DFT results

formula & symmetry & method & remark & formation energy from the elements [eV atom⁻¹] \\
\hline
InAl2B2As5 & R3m & BEEF-vdW & doubtful: it includes the strain energy of another functional's geometry & 0.05 \\